DFT results

1. MnFe₄Co₃ [Pm, #6], uniaxial [001] strain of -1.5%: PBE net magnetization 2.2 μB/atom
2. Al₂GeO₅ [Pnma, #62]: PBE E_f -2.4 eV atom⁻¹
3. ordered Mg₀.₆Zn₀.₄S [Immm, #71]: PBE (remark: doubtful) electron band mass 0.34 m_0
4. SnZn2O3 [C2]: PBEsol D_calc 5.967 g cm⁻³, mean nearest-neighbour (NN) spacing 1.985 Å, unit cell dimension a 10.33 Å, lattice constant b 4.696 Å, c-axis lattice parameter 7.260 Å, β angle of the conventional unit cell 109.9 degrees
5. GeZr₂TiO₈ [C2/m, #12], lattice parameters set to HfZr₂TiO₈ values: PBE calculated bandgap 1.3 eV
6. Ba₂ScNbO₆ [P4/mmm, #123], uniaxial [110] strain of +2%: PBEsol (remark: doubtful) electron band mass 0.44 m_0
7. GeSiO4 [P21], at 6 GPa: PBEsol calculated bandgap 4.1 eV
8. lanthanum yttrium oxide [P3m1, #156], uniaxial [0001] strain of +1.5%: PBEsol E(ε) − E(0) 1.000 meV atom⁻¹, uniaxial normal stress (compression negative) 1.626 GPa
9. pyrite-type silicon diphosphide: PBE N(E) within ~0.4 eV of EF 0.123 states/eV per atom
10. Si5GeN8 [Cc]: HSE06@PBE calculated bandgap 5.6 eV
11. Ge₃Si₂C₇ [Cm, #8], biaxially strained by +2.4% in the (100) plane: GFN1-xTB (tight binding) N(E) within ~0.4 eV of EF 0.201 states/eV per atom
12. face-centered cubic ruthenium: LDA N(E) within ~0.2 eV of EF 1.024 states/eV per atom, ⟨vF⟩ 7.105 10⁵ m/s
13. lanthanum tristannide [Pm3̄m, #221], lattice parameters set to LaPb₃ values: RPBE (remark: doubtful) ⟨vF⟩ 5.162 10⁵ m/s
14. KSn2AsBr2 [P-6m2]: rev-vdW-DF2 (remark: doubtful) C44 18.60 GPa, νH 0.315, polycrystalline longitudinal elastic wave velocity vl 3.232 km/s, polycrystalline shear wave velocity 1.679 km/s, Debye temperature derived from elastic moduli 178.2 K
15. LaCu4Ni [Cmmm], -3% biaxial strain in the (001) plane: CHGNet 0.3.0 (machine-learned potential) E(ε) − E(0) 12.69 meV atom⁻¹, average in-plane stress (σxx + σyy)/2 (tensile > 0) -4.577 GPa
16. CoNiSi₂ [Pmm2, #25], uniaxial [001] strain of -1%: PBEsol mean atomic volume 11 Å^3/atom
17. ZrNbNi₂ [Pm, #6], uniaxial [010] strain of -3.6%: r²SCAN longest Nb–neighbour distance in the first coordination sphere 2.813 Å, mean transverse normal strain 1.598 %
18. MnSbO3 [R3m], -1% biaxial strain in the (0001) plane: PBEsol net magnetization 0.8 μB/atom
19. In2Ge2O7 [Fd-3m]: HSE06@PBE calculated direct band gap 2.689 eV [experiment: In2Ge2O7 (C2/m): band gap 4.43 eV]
20. ordered Sn₀.₂₅Ge₀.₇₅S [Pm, #6], uniaxial [100] strain of +0.5%: PET-OMAD-S (machine-learned potential) mean atomic volume 21 Å^3/atom
21. Rb₄HfPtBr₁₂ [P3̄m1, #164]: SevenNet-0 (machine-learned potential) E_f -1.4 eV atom⁻¹
22. ordered Mg₀.₂₅Zn₀.₇₅S [P3m1, #156], biaxially strained by -0.75% in the (0001) plane: PET-OMat-S (machine-learned potential) E(ε) − E(0) 1.021 meV atom⁻¹, average in-plane stress (σxx + σyy)/2 (tensile > 0) -1.034 GPa
23. ordered Hf₀.₂₅Ti₀.₇₅Si₀.₅Ge₀.₅ [Pm, #6]: PBEsol shortest bond length from Si to its first coordination sphere 2.477 Å, longest Si–neighbour distance in the first coordination sphere 2.918 Å
24. PAsO4 [Pnma], -2.4% biaxial strain in the (001) plane, other dimensions held: PBE+rVV10L hole effective mass (harmonic mean over directions) 2.861 m_0